Simulation summary

| Formula | System | Theory | Remark | Result |
|---|---|---|---|---|
| bare Cu(111) surface | reaction HfCp(NMe2)3 → Hf(C5H5)(NMe2)2* + NMe2* (HfCp(NMe2)3 = (cyclopentadienyl)tris(dimethylamido)hafnium) at a full inhibitor layer of benzotriazole (bound by benzotriazole → C6H4N3* + ½ H2; 4.7 per nm²), 1.48 nm² supercell | optB88-vdW//r2SCAN+rVV10 | not checked against measurements; a surface atom is drawn up, over an unknown barrier; from a constrained structure, not a true saddle | transition-state level, with the zero of energy at the separated reactants 2.65 eV; activation barrier from the adsorbed state 3.48 eV; change in transition-state energy due to the inhibitor (inhibited − uninhibited, most favorable site on each) 3.05 eV |
| a-Si₃N₄ with 4.3 NH₂/nm² and 4.3 NH/nm² | reaction Ru(tmm)(CO)3 → Ru(tmm)(CO)2* + CO (Ru(tmm)(CO)3 = tricarbonyl(trimethylenemethane)ruthenium) at a full inhibitor layer of butanal (bound by butanal → C4H8O*; 0.9 per nm²), 1.16 nm² supercell | optB88-vdW//r2SCAN+rVV10 | not checked against measurements; an unconfirmed saddle; its edge-sharing tetrahedra may be unusually reactive; one patch of a glass that a learned potential made; the slab has a lower form | transition-state level, with the zero of energy at the separated reactants 0.69 eV; activation barrier from the adsorbed state 1.60 eV; change in transition-state energy due to the inhibitor (inhibited − uninhibited, most favorable site on each) -0.01 eV |
| bare W(110) | reaction MoCl5 → MoCl4* + Cl* at a full inhibitor layer of thiophene (bound by thiophene → C4H4S*; 2.7 per nm²), less one molecule per cell,, 1.48 nm² cell | optB88-vdW//r2SCAN+rVV10 | not checked against measurements | transition-state level, with the zero of energy at the separated reactants -3.96 eV; activation barrier from the adsorbed state 0.07 eV; change in transition-state energy due to the inhibitor (inhibited − uninhibited, most favorable site on each) 2.04 eV; energy of the adsorbed products relative to the separated reactants -5.11 eV |
| non-crystalline SiO₂ with 4.1 surface OH groups per square nanometer | reaction [C4H10O3P]* + Mo(CO)6 → [C4H10O3P]Mo(CO)5* + CO at a full inhibitor layer of butylphosphonic acid (bound by BuPO3H2 + OH* → PC4H10O3* + H2O; 3.4 per nm²), less one molecule per cell,, 1.45 nm² supercell | rev-vdW-DF2//r2SCAN+rVV10 | not checked against measurements; an unconfirmed saddle; one patch of a glass that a learned potential made; the slab has a lower form | transition-state level, with the zero of energy at the separated reactants 0.53 eV; activation barrier from the adsorbed state 1.30 eV |
| TiN(100) (clean surface) | reaction H2 → H* + H* (on the surface's metal atoms), 1.16 nm² supercell | RPBE//r2SCAN+rVV10 | r2SCAN+rVV10 missed its lab check on barriers | transition-state level, with the zero of energy at the separated reactants 1.39 eV |
| bare Mo(110) | reaction Mo(CO)6 → Mo(CO)5* + CO* at a full inhibitor layer of trimethoxy(propyl)silane (bound by Si(nPr)(OMe)3 → SiC5H13O2* + CH2O* + ½ H2; 2.0 per nm²), less one molecule per cell,, 1.54 nm² cell | rev-vdW-DF2//r2SCAN+rVV10 | not checked against measurements; from a constrained structure, not a true saddle; the inhibitors move aside, over an unknown barrier | transition-state level, with the zero of energy at the separated reactants -4.96 eV; change in transition-state energy due to the inhibitor (inhibited − uninhibited, most favorable site on each) -0.34 eV |
| non-crystalline Al₂O₃ with 7.2 surface OH groups per square nanometer | reaction RuCpEt(CO)2 → Ru(C5H5)Et(CO)* + CO (RuCpEt(CO)2 = dicarbonyl(cyclopentadienyl)(ethyl)ruthenium), 1.11 nm² supercell | r2SCAN+rVV10 | this method missed its lab check on barriers; one patch of a glass that a learned potential made; the slab has a lower form | transition-state level, with the zero of energy at the separated reactants 1.22 eV |
| non-crystalline HfO₂ with 6.7 surface OH groups per square nanometer | reaction O-H* + HfCl4 → O-HfCl3* + HCl at a full inhibitor layer of acetic acid (bound by AcOH + OH* → C2H3O2* + H2O; 6.7 per nm²), less one molecule per cell,, 1.19 nm² supercell | r2SCAN+rVV10 | not checked against measurements; from a constrained structure, not a true saddle; one patch of a glass that a learned potential made | transition-state level, with the zero of energy at the separated reactants -0.18 eV; activation barrier from the adsorbed state 1.46 eV; change in transition-state energy due to the inhibitor (inhibited − uninhibited, most favorable site on each) 1.46 eV |
| bare Ru(0001) | reaction SiH2(NEt2)2 → SiH(NEt2)2* + H* (SiH2(NEt2)2 = bis(diethylamino)silane) at a full inhibitor layer of (dimethylamino)trimethylsilane (bound by SiMe3(NMe2) → SiC5H14N* + ½ H2; 1.9 per nm²), less one molecule per cell,, 1.57 nm² cell | rev-vdW-DF2//r2SCAN+rVV10 | not checked against measurements; the inhibitors move aside, over an unknown barrier | transition-state level, with the zero of energy at the separated reactants -3.29 eV; activation barrier from the adsorbed state 0.00 eV; energy of the adsorbed products relative to the separated reactants -3.40 eV |
| otherwise chlorine-terminated Ge(001) 2x1 surface | reaction SiH4(g) → SiH3* + H* (dissociative adsorption) at the two atoms of one dimer (bare Ge and bare Ge), 2.56 nm² surface cell | rev-vdW-DF2//r2SCAN+rVV10 | r2SCAN+rVV10 missed its lab check on barriers | ΔE‡ measured from the infinitely separated reactants 0.23 eV; barrier for the reverse reaction 1.56 eV |
| non-crystalline TiO₂ with 4.1 surface OH groups per square nanometer | reaction O-H* + Hf(NMe2)4 → O-Hf(NMe2)3* + HNMe2 (Hf(NMe2)4 = tetrakis(dimethylamido)hafnium) at a full inhibitor layer of butylphosphonic acid (bound by BuPO3H2 + OH* → PC4H10O3* + H2O; 3.4 per nm²), less one molecule per cell,, 1.46 nm² supercell | rev-vdW-DF2//r2SCAN+rVV10 | not checked against measurements; an unconfirmed saddle; one patch of a glass that a learned potential made; the reference layer relaxed to a lower form | transition-state level, with the zero of energy at the separated reactants 0.41 eV; activation barrier from the adsorbed state 1.02 eV; change in transition-state energy due to the inhibitor (inhibited − uninhibited, most favorable site on each) 2.18 eV |
| clean C54-TiSi₂(001) | reaction Ru(tmm)(CO)3 → Ru(tmm)(CO)2* + CO* (Ru(tmm)(CO)3 = tricarbonyl(trimethylenemethane)ruthenium) at a full inhibitor layer of butanethiol (bound by BuSH → C4H9S* + H*; 5.1 per nm²), 1.57 nm² supercell | rev-vdW-DF2//r2SCAN+rVV10 | not checked against measurements; a surface atom is drawn up, over an unknown barrier; from a constrained structure, not a true saddle; other bonds change too; the slab has a lower form | transition-state level, with the zero of energy at the separated reactants 3.61 eV; activation barrier from the adsorbed state 3.94 eV; change in transition-state energy due to the inhibitor (inhibited − uninhibited, most favorable site on each) 5.87 eV |